Computed values

SrLiB3S6 in Cc, No. 9 by PBE => theoretical electronic band gap 2.89 eV
Ag2Se in Cmcm, No. 63, (100) slab, slab thickness = 6.9 Å by PBEsol => γ_surf 0.38 J m⁻²